Computed values

crystal; symmetry; system; method; remark; result
titanium digermanide; No. 62; -; DFT-r2SCAN; -; "reflectance at 589 nm 54.39 %; n(589 nm) 4.074; imaginary refractive index (589 nm) 3.160; n(193 nm) 1.293; imaginary refractive index (193 nm) 2.948"
Ca3SnGe5P6; Cm; -; rev-vdW-DF2; -; "reflectance at 589 nm 47.34 %; n(589 nm) 4.857; imaginary refractive index (589 nm) 1.609; n(193 nm) 0.651; imaginary refractive index (193 nm) 2.125"
HfTaAl4; F-43m; -; DFT-r2SCAN; -; "reflectance at 589 nm 54.00 %; n(589 nm) 4.014; imaginary refractive index (589 nm) 3.124; imaginary refractive index (193 nm) 2.584"
strontium ruthenium oxide SrRu₂O₆; No. 162; Al_O defect, 5.56% Al substitution; DFT-r2SCAN; -; "reflectance at 589 nm 5.698 %; n(589 nm) 1.501; imaginary refractive index (589 nm) 0.335; n(193 nm) 2.216; imaginary refractive index (193 nm) 1.185"
Cs₂NiBrCl₅; No. 107; I_Cl defect (site 1 of 2), 20% I substitution; LAK; doubtful; "reflectance at 589 nm 11.68 %; n(589 nm) 1.573; imaginary refractive index (589 nm) 0.710"
Li4Zn2SiGeS8; C2; -; DFT-r2SCAN; -; "reflectance at 589 nm 15.81 %; n(589 nm) 2.320; imaginary refractive index (589 nm) 0.000; n(193 nm) 2.412; imaginary refractive index (193 nm) 1.655"
Hf-Ti-Rh-In compound HfTiRh₆In₄; No. 38; -; DFT-PBEsol; -; "reflectance at 589 nm 49.89 %; n(589 nm) 3.883; imaginary refractive index (589 nm) 2.675; n(193 nm) 1.727; imaginary refractive index (193 nm) 2.216"
Y₂Ga₄ScAlN₈; No. 38; -; HSE06+BSE; -; "reflectance at 589 nm 19.59 %; n(589 nm) 2.588"
CaH2; Fm-3m; -; DFT (LDA); -; "reflectance at 589 nm 14.48 %; n(589 nm) 2.228; imaginary refractive index (589 nm) 0.003; n(193 nm) 1.923; imaginary refractive index (193 nm) 0.905"
Mg2HfZrRh2Ga2; P-4m2; -; MS0; doubtful: the k-mesh, or the interpolation on it, may be too coarse; "reflectance at 589 nm 43.62 %; n(589 nm) 3.169; imaginary refractive index (589 nm) 2.259"
Hf-In-Ga compound Hf₂In₄Ga; No. 127; -; DFT-r2SCAN; -; "reflectance at 589 nm 54.00 %; n(589 nm) 3.442; imaginary refractive index (589 nm) 3.194; n(193 nm) 0.936; imaginary refractive index (193 nm) 2.579"
TiCoSi; P-62m; Mg substituting for Ti, 16.7% Mg; DFT-r2SCAN; -; "reflectance at 589 nm 55.39 %; n(589 nm) 3.387; imaginary refractive index (589 nm) 3.335; n(193 nm) 1.938; imaginary refractive index (193 nm) 2.040"
Pt₄BiSb₃As₄; No. 146; -; DFT-r2SCAN; -; "reflectance at 589 nm 54.15 %; n(589 nm) 5.125; imaginary refractive index (589 nm) 2.682; n(193 nm) 1.482; imaginary refractive index (193 nm) 2.322"
ZrW2MoSe7S; Pm; -; r²SCAN+D3(BJ); -; "reflectance at 589 nm 35.98 %; n(589 nm) 3.864; n(193 nm) 1.868; imaginary refractive index (193 nm) 2.234"
Zr2MoO6; C2/m; -; MS0; -; "reflectance at 589 nm 17.94 %; n(589 nm) 2.462; imaginary refractive index (589 nm) 0.120; n(193 nm) 2.396; imaginary refractive index (193 nm) 0.952"
BiSb3SeTe5; Pm; -; rev-vdW-DF2; -; "reflectance at 589 nm 74.82 %; n(589 nm) 3.895; imaginary refractive index (589 nm) 6.157; n(193 nm) 1.634; imaginary refractive index (193 nm) 1.306"